Density: calculated and measured

rutile MnF2 (P42/mnm): calculated: HSE06 3.88 g/cm³; PBE 3.81 g/cm³; r2SCAN 3.953 g/cm³ | experiment: 3980 kg/m³, or 3.98 g/cm³ (tetragonal, 298 K); 4 g/cm³
YCrB4 (Pbam): calculated: r2SCAN+rVV10 5.21 g/cm³; PBEsol 5.35 g/cm³; r2SCAN 5.18 g/cm³ | experiment: 5.14 g/cm³ (YCrB4 type)
hexagonal FeSe (P63/mmc): calculated: PBE 6.995 g/cm³; r2SCAN 6.33 g/cm³; r2SCAN+rVV10 6.38 g/cm³ | experiment: 6.7 g/cm³ (hexagonal, 298 K)
cubic perovskite KNiF3 (Pm-3m): calculated: PBE 3.845 g/cm³ | experiment: 3.978 g/cm³ (perovskite, 298 K, X-ray density, X-ray powder diffraction)